First-principles data

Mo(111) with adsorbed BBr₂ by rev-vdW-DF2 (remark: this method missed its lab check; some starts fell apart, so it may be short-lived) -> energy of formation from HBr(g), BH₃(g) and H₂(g) -3.49 eV
further Al atom added to Rh(211) with an existing Al coverage of 5.6 atoms nm⁻², periodic surface cell of 1.07 square nanometres by rev-vdW-DF2 (remark: this method missed its lab check on clean surfaces) -> ΔEf (reference: Al(s)) -1.38 eV, ΔΔE_ads vs. clean surface (positive = weaker binding) 0.76 eV
interstitial hydrogen in amorphous indium tungsten oxide (In:W = 5:1), mean over 4 sites with 2 In around the hydroxyl's O, Fermi level at the conduction band minimum, against ½H2 by HSE (remark: a learned potential made the glass; not checked against measurements; single trapped electrons weren't searched, and may be lower in hybrids) -> ΔEf (charge +1) -0.54 eV
H_i close to the Si(001)–HfSiO₄ boundary, 7.9 Å into the Si from interface 2, the lower (001) face of Si against HfSiO4, bonded to 2 Si at charge +1, bonded to 1 Si at charge -1, Fermi level at the VBM of Si, against H2 molecules by HISS (remark: one site in one model; not checked against measurements) -> ΔEf, charge state +1 0.69 eV, ΔEf, charge state 0 1.80 eV, ΔEf, charge state -1 2.83 eV
CH₃O adsorbed on the (0001) surface of Ru precovered with 1.9 chd per nm², 1.59 nm² cell, chd: 1,3-cyclohexadiene by RPBE//rev-vdW-DF2 (remark: the same calculation in rev-vdW-DF2 missed its lab check on clean surfaces) -> energy of formation from CH₄(g), H₂O(g) and H₂(g) 1.43 eV
Ni(acac)2 adsorbed on Ni/Si-terminated NiSi(010) (axes b < a < c), acac: acetylacetonate by RPBE//rev-vdW-DF2 (remark: the same calculation in rev-vdW-DF2 missed its lab check; may include a sideways shift of the top layer, which this method favours) -> energy of formation from Ni(s), CH₄(g), H₂O(g) and H₂(g) 11.16 eV
NiCl adsorbate on the NiAl(110) slab with mixed Al–Ni termination and a pre-existing Cl adlayer of 7.5 atoms/nm², periodic surface cell of 0.94 square nanometres by rev-vdW-DF2 (remark: this method missed its lab check on clean surfaces) -> formation energy E_f with respect to solid nickel and gaseous HCl and H₂ -0.16 eV, ΔΔE_ads vs. clean surface (positive = weaker binding) 0.32 eV
interstitial O in amorphous InGaZnO4 of low density (5.53 g/cm³), at a site where it rests at charge 0 as a peroxide ion, with O bonded to Zn at 1.96 Å, In at 2.13 Å, and O bonded to In at 2.18 Å, In at 2.24 Å, In at 2.33 Å, Fermi level at the conduction band minimum, against ½O2 by DD-PBE0 (remark: a learned potential made the glass; not checked against measurements, and a related check on crystals missed; a single hole may be bound too weakly; one site in one model; includes a lasting rearrangement of the glass) -> ΔEf (charge -1) -0.43 eV
ring fragment cyclo[CH(SiCl₂)CHCHCHCH] adsorbed on the Si-terminated Mo₅Si₃(110) facet by RPBE//rev-vdW-DF2 (remark: the same calculation in rev-vdW-DF2 missed its lab check) -> E_f (vs. HCl(g), SiH₄(g), CH₄(g), H₂(g)) 4.62 eV
Mo(N(CH3)2)3 adsorbed on Si-terminated tetragonal MoSi2(112) precovered with 1.2 N(CH3)2 per nm², periodic surface cell of 1.65 square nanometres by RPBE//rev-vdW-DF2 (remark: the same calculation in rev-vdW-DF2 missed its lab check on clean surfaces) -> energy of formation from Mo(s), CH₄(g), NH₃(g) and H₂(g) 6.45 eV, ΔΔE_ads vs. clean surface (positive = weaker binding) 0.10 eV
CH2C(CH)O adsorbed on Al/Cu-terminated η2-CuAl(001) (axes b < c < a) by rev-vdW-DF2 (remark: this method missed its lab check) -> energy of formation from CH₄(g), H₂O(g) and H₂(g) 2.20 eV
SiHCl₂_ad on the CoSi(100) facet terminated by both Co and Si and already bearing PF₃ at a surface density of 4.3 nm⁻², periodic surface cell of 1.17 square nanometres by r2SCAN+rVV10//rev-vdW-DF2 (remark: the same calculation in rev-vdW-DF2 missed its lab check on clean surfaces; the slab's lower magnetic state isn't used) -> energy of formation from HCl(g), SiH₄(g) and H₂(g) -2.61 eV, ΔΔE_ads vs. clean surface (positive = weaker binding) 0.80 eV